Calculated properties

PdHg2 in P4/mmm, #123 was studied in PET-OMAD-S (machine-learned potential), where its average volume per atom equals 22 Å^3/atom.
Within DFT (PBEsol), TaSiC2 in P3m1 is found to have a density of states N(E) averaged over approximately E_F ± 0.2 eV of 0.486 states/eV per atom, a ⟨v_F⟩ of 3.339 10⁵ m/s, a Hill shear modulus of 100.3 GPa, a VRH Young's modulus of 259.2 GPa, an elastic stiffness coefficient c11 of 378.1 GPa and an elastic stiffness coefficient c12 of 125.8 GPa.
WSi in P-6m2, #187 was studied in r2SCAN meta-GGA, where its in-plane ρ_0 × λ (⊥ c) equals 21.12 10⁻¹⁶ Ω m² and its ρλ product along [001] equals 13.90 10⁻¹⁶ Ω m².
Within PET-OMAD-S (machine-learned potential), LiGaAl in P63/mmc, #194 is found to have an average volume per atom of 16 Å^3/atom.
Within DFT (PBEsol), NbSiAs in P4/nmm (-2.4% biaxial strain in the (001) plane) is found to have a strain along the (001) plane normal of 1.282 %.
Within DFT (PBEsol), L11 PtCu in R-3m (+3% uniaxial strain along [0001]) is found to have an average volume per atom of 14 Å^3/atom.
Within r2SCAN meta-GGA, ZrSi2 in Fddd (on the lattice of TiSi2) is found to have a density of states N(E) averaged over approximately E_F ± 0.2 eV of 0.280 states/eV per atom, a Drude plasma energy ħω_p averaged over directions of 5.935 eV and a ρ_0λ averaged over transport directions of 12.01 10⁻¹⁶ Ω m².
InBN2 in P-4m2, #115 was studied in PET-MAD-S 1.6 (machine-learned potential), where its E_form equals -0.1 eV/atom.